Computed values

Q: What does r2SCAN meta-GGA give for a Zn atom (bonded to 4 O; 3.86 Å from the defect) at an O vacancy (charge +2; the missing O was bonded to 1 Ga and 2 Zn; nearest metals Ga at 1.8 Å, Zn at 2.1 Å, Zn at 2.2 Å, Ga at 3.2 Å and Zn at 3.5 Å) in amorphous Ga-Zn-O with Ga:Zn = 1:1 (remark: such values missed their lab check; a learned potential made the glass)?
A: The nuclear quadrupole coupling constant C_Q of ⁶⁷Zn is 28.1 MHz and the EFG asymmetry parameter η is 0.30.

Task: estimate the HSE06 on r²SCAN geometries result for a Zn atom (neighbours O at 1.92, 1.97 and 2.00 Å; H at 1.67 Å; nearest metal Zn at 2.97 Å; 1.67 Å from the defect) at an O vacancy holding one H (charge +1; as H on metal; the missing O was bonded to 4 Zn; nearest metals Zn at 1.7 Å, Zn at 2.1 Å, Zn at 2.8 Å, Zn at 3.2 Å and Zn at 3.6 Å) in amorphous Ga-Zn-O with Ga:Zn = 1:5 (remark: such values missed their lab check; a learned potential made the glass; includes a lasting rearrangement of the glass).
Answer: nuclear quadrupole coupling constant C_Q of ⁶⁷Zn 11.3 MHz and EFG asymmetry parameter η 0.65

Q: What does r²SCAN with semicore states give for a Zn atom (bonded to 4 O at 1.91 to 2.03 Å) (the lower in coupling of 2 such) in amorphous In-Ga-Zn oxide (In:Ga:Zn = 3:1:1) (defect-free, quenched sample 1) (remark: such values missed their lab check; a learned potential made the glass)?
A: The nuclear quadrupole coupling constant C_Q of ⁶⁷Zn is -22.4 MHz.

Task: estimate the r2SCAN meta-GGA result for a Zn atom (bonded to 4 O; 3.52 Å from the defect) at an O vacancy holding one H (charge -1; as H on metal; the missing O was bonded to 3 In; nearest metals In at 2.1 Å, In at 2.1 Å, In at 2.3 Å, In at 3.5 Å and Zn at 3.5 Å) in amorphous In-Zn-O with In:Zn = 1:5 (remark: such values missed their lab check; a learned potential made the glass; it may ionize in a larger cell; metals trap two of the electrons, and in HSE06 such forms are almost never as stable as charge +1).
Answer: nuclear quadrupole coupling constant C_Q of ⁶⁷Zn 23.7 MHz and EFG asymmetry parameter η 0.47

Q: What does LAK on r²SCAN geometries give for a Zn atom (bonded to 5 O; 2.44 Å from the defect) at interstitial H (charge -1; as a hydroxyl; nearest metals Ga at 2.3 Å, Ga at 2.4 Å, Zn at 2.4 Å, In at 2.6 Å and Zn at 2.7 Å) in InGaZnO4 in the amorphous state (remark: such values missed their lab check; a learned potential made the glass; it may ionize in a larger cell; metals trap two of the electrons, and in HSE06 such forms are almost never as stable as charge +1; includes a lasting rearrangement of the glass)?
A: The nuclear quadrupole coupling constant C_Q of ⁶⁷Zn is 22.2 MHz.

Q: What does r2SCAN meta-GGA give for a Zn atom (bonded to 4 O; 3.66 Å from the defect) at interstitial H (charge +1; as a hydroxyl; nearest metals Zn at 2.3 Å, In at 2.5 Å, Zn at 2.6 Å, In at 2.7 Å and Zn at 3.2 Å) in amorphous In-Ga-Zn-O (In:Ga:Zn = 1:1:2) (remark: such values missed their lab check; a learned potential made the glass)?
A: The nuclear quadrupole coupling constant C_Q of ⁶⁷Zn is 31.2 MHz and the EFG asymmetry parameter η is 0.75.

Q: What does HSE06 on r²SCAN geometries give for a Zn atom (bonded to 4 O; 2.28 Å from the defect) at an O vacancy holding two H (charge +2; as one H on metal and a hydroxyl; the missing O was bonded to 4 Zn; nearest metals Zn at 2.0 Å, Zn at 2.3 Å, Zn at 2.3 Å, Zn at 2.3 Å and Zn at 3.5 Å) in amorphous In-Ga-Zn oxide (In:Ga:Zn = 1:1:4) (remark: such values missed their lab check; a learned potential made the glass)?
A: The nuclear quadrupole coupling constant C_Q of ⁶⁷Zn is 37.8 MHz.

Q: What does r2SCAN meta-GGA give for a Zn atom (with a share of the trapped electrons; neighbours O at 1.93, 1.94 and 2.15 Å; nearest metal In at 2.64 Å; 1.76 Å from the defect) at an O vacancy holding one H (charge -1; as H on metal; the missing O was bonded to 2 In, 1 Ga and 1 Zn; nearest metals Zn at 1.8 Å, In at 1.8 Å, Zn at 2.5 Å, In at 2.7 Å and In at 3.5 Å) in amorphous In-Ga-Zn-O (In:Ga:Zn = 4:1:1) (remark: such values missed their lab check; a learned potential made the glass; it may ionize in a larger cell; metals trap two of the electrons, and in HSE06 such forms are almost never as stable as charge +1)?
A: The nuclear quadrupole coupling constant C_Q of ⁶⁷Zn is 23.3 MHz and the EFG asymmetry parameter η is 0.42.

Task: estimate the LAK on r²SCAN geometries result for a Zn atom (bonded to 5 O; 2.76 Å from the defect) at interstitial H (charge +1; as a hydroxyl; nearest metals Zn at 2.2 Å, Zn at 2.3 Å, In at 2.4 Å, Zn at 2.8 Å and In at 2.9 Å) in amorphous In-Zn-O with In:Zn = 1:1 (remark: such values missed their lab check; a learned potential made the glass).
Answer: nuclear quadrupole coupling constant C_Q of ⁶⁷Zn -10.9 MHz

Q: What does HSE06 on r²SCAN geometries give for a Zn atom (bonded to 4 O; 3.88 Å from the defect) at interstitial H (charge -1; as H on metal; nearest metals Zn at 1.7 Å, In at 1.9 Å, Zn at 2.8 Å, Zn at 2.9 Å and Zn at 3.2 Å) in amorphous In-Ga-Zn-O (In:Ga:Zn = 1:3:6) (remark: such values missed their lab check; a learned potential made the glass; usually not the lowest form at this charge)?
A: The nuclear quadrupole coupling constant C_Q of ⁶⁷Zn is -26.3 MHz.

Task: estimate the r2SCAN meta-GGA result for a Zn atom (bonded to 4 O at 1.92 to 2.06 Å) in amorphous In-Ga-Zn-O (In:Ga:Zn = 2:1:1) (defect-free, quenched sample 2) (remark: such values missed their lab check; a learned potential made the glass).
Answer: nuclear quadrupole coupling constant C_Q of ⁶⁷Zn -15.0 MHz and EFG asymmetry parameter η 0.77

Task: estimate the r²SCAN with semicore states result for a Zn atom (bonded to 4 O at 1.93 to 2.04 Å) (the higher in coupling of 2 such) in amorphous In-Zn-O with In:Zn = 1:3 (defect-free, quenched sample 4) (remark: such values missed their lab check; a learned potential made the glass).
Answer: nuclear quadrupole coupling constant C_Q of ⁶⁷Zn 23.5 MHz

Q: What does LAK on r²SCAN geometries give for a Zn atom (bonded to 4 O; 3.56 Å from the defect) at an O vacancy holding two H (charge +2; as one H on metal and a hydroxyl; the missing O was bonded to 4 In and 1 Zn; nearest metals Zn at 2.0 Å, In at 2.3 Å, In at 2.6 Å, In at 2.7 Å and In at 2.8 Å) in amorphous In-Zn oxide (In:Zn = 5:1) (remark: such values missed their lab check; a learned potential made the glass)?
A: The nuclear quadrupole coupling constant C_Q of ⁶⁷Zn is 18.8 MHz.

Task: estimate the HSE06 on r²SCAN geometries result for a Zn atom (bonded to 4 O; 2.63 Å from the defect) at interstitial H (charge -1; as a hydroxyl; nearest metals Zn at 2.4 Å, Zn at 2.4 Å, Zn at 2.6 Å, In at 2.9 Å and In at 3.0 Å) in amorphous In-Ga-Zn-O (In:Ga:Zn = 2:1:2) (remark: such values missed their lab check; a learned potential made the glass; it may ionize in a larger cell; metals trap two of the electrons, and in HSE06 such forms are almost never as stable as charge +1; includes a lasting rearrangement of the glass).
Answer: nuclear quadrupole coupling constant C_Q of ⁶⁷Zn -12.2 MHz

Q: What does r2SCAN meta-GGA give for a Zn atom (with a share of the trapped electrons; neighbours O at 1.96, 1.98 and 2.01 Å; nearest metal Zn at 2.39 Å; 6.14 Å from the defect) at interstitial H (charge -1; as a hydroxyl; nearest metals Zn at 2.3 Å, Zn at 2.4 Å, Zn at 2.8 Å, Zn at 2.8 Å and In at 2.8 Å) in amorphous In-Ga-Zn-O (In:Ga:Zn = 5:1:6) (remark: such values missed their lab check; a learned potential made the glass; it may ionize in a larger cell; metals trap two of the electrons, and in HSE06 such forms are almost never as stable as charge +1; includes a lasting rearrangement of the glass)?
A: The nuclear quadrupole coupling constant C_Q of ⁶⁷Zn is 11.1 MHz and the EFG asymmetry parameter η is 0.49.

Task: estimate the LAK on r²SCAN geometries result for a Zn atom (bonded to 4 O; to 5 O without the defect; 3.01 Å from the defect) at interstitial H (charge -1; as a hydroxyl; nearest metals Zn at 2.5 Å, Zn at 2.6 Å, In at 2.7 Å, In at 2.9 Å and Zn at 2.9 Å) in amorphous In-Ga-Zn-O (In:Ga:Zn = 2:1:3) (remark: such values missed their lab check; a learned potential made the glass; it may ionize in a larger cell; metals trap two of the electrons, and in HSE06 such forms are almost never as stable as charge +1).
Answer: nuclear quadrupole coupling constant C_Q of ⁶⁷Zn -25.1 MHz

Q: What does LAK on r²SCAN geometries give for a Zn atom (bonded to 4 O at 1.90 to 2.15 Å) in amorphous Ga-Zn-O with Ga:Zn = 1:2 (defect-free, quenched sample 2) (remark: such values missed their lab check; a learned potential made the glass)?
A: The nuclear quadrupole coupling constant C_Q of ⁶⁷Zn is 28.0 MHz.

Q: What does LAK on r²SCAN geometries give for a Zn atom (bonded to 4 O; 3.19 Å from the defect) at interstitial H (charge -1; as a hydroxyl; nearest metals Zn at 2.3 Å, Ga at 2.4 Å, Zn at 2.7 Å, In at 2.8 Å and Ga at 2.8 Å) in amorphous In-Ga-Zn-O (In:Ga:Zn = 3:1:2) (remark: such values missed their lab check; a learned potential made the glass; it may ionize in a larger cell; metals trap two of the electrons, and in HSE06 such forms are almost never as stable as charge +1; includes a lasting rearrangement of the glass; the sign means little, as η is near 1)?
A: The nuclear quadrupole coupling constant C_Q of ⁶⁷Zn is 21.1 MHz.

Q: What does LAK on r²SCAN geometries give for a Zn atom (bonded to 4 O; 3.11 Å from the defect) at interstitial H (charge -1; as H on metal; nearest metals Zn at 1.7 Å, In at 2.0 Å, In at 3.0 Å, Zn at 3.1 Å and In at 3.5 Å) in amorphous In-Ga-Zn-O (In:Ga:Zn = 5:1:3) (remark: such values missed their lab check; a learned potential made the glass; usually not the lowest form at this charge; the sign means little, as η is near 1)?
A: The nuclear quadrupole coupling constant C_Q of ⁶⁷Zn is -17.2 MHz.